compound	case	theory	remark	theoretical band centre of the majority-spin C p impurity band in the band gap above the VBM [eV]	theoretical bottom of the majority-spin C p level in the gap above the valence band edge [eV]	theoretical majority-spin C p gap-level top, E − E_VBM [eV]	occupancy f of the majority-spin gap level with C p character [%]	C projection of the majority-spin C p-like in-gap band [%]
InAlP2:C (P-4m2, [C] = 6.8×10²⁰ cm⁻³, 6.25% of Al sites)	chemically ordered alloy, supercell of neutral dopants, lattice constants from undoped r2SCAN, m dopant site, SOC not included	r²SCAN	not checked against measurements; another form is close in energy, and other methods may prefer it	0.33	0.26	0.42	100	29